{"compound": "V2CrW3Pt6", "space_group": "C2/m", "method": "GGA-PBEsol", "remark": "not the ground state", "bulk modulus [GPa]": 288}
{"compound": "ScYNa2S4", "space_group": "P2/m", "method": "GGA-PBEsol", "bulk modulus [GPa]": 52}
{"compound": "BaSr2As2", "space_group": "P-3m1", "method": "GGA-PBEsol", "bulk modulus [GPa]": 30}
{"compound": "HfZnN2", "space_group": "R-3m", "method": "PET-MAD-S 1.6 (machine-learned potential)", "bulk modulus [GPa]": 208}